Within LAK on r²SCAN geometries, an H atom (of a hydroxyl; nearest O at 0.994 and 1.67 Å; its O has Zn at 1.94 Å (which has 4 O), Ga at 1.94 Å (5 O)) at interstitial H (charge -1; as a hydroxyl; nearest metals Zn at 2.4 Å, Ga at 2.5 Å, Ga at 2.7 Å, Zn at 2.9 Å and Zn at 2.9 Å) in InGaZnO4 (amorphous) (remark: such values missed their lab check, which had only other elements; a learned potential made the glass; it may ionize in a larger cell; metals trap two of the electrons, and in HSE06 such forms are almost never as stable as charge +1) is found to have a NQCC C_Q for ²H of 0.205 MHz and a ηQ of 0.11.
Within LAK on r²SCAN geometries, an H atom (neighbours In at 1.93 Å (which has 4 O), In at 1.97 Å (4 O); nearest O at 2.88 and 2.90 Å) at an O vacancy holding two H (charge +2; as one H on metal and a hydroxyl; the missing O was bonded to 3 In and 1 Zn; nearest metals In at 1.9 Å, In at 2.3 Å, Zn at 2.6 Å, In at 2.8 Å and In at 3.4 Å) in amorphous In-Ga-Zn oxide (In:Ga:Zn = 10:1:1) (remark: such values missed their lab check, which had only other elements; a learned potential made the glass) is found to have a NQCC C_Q for ²H of 0.053 MHz and a ηQ of 0.15.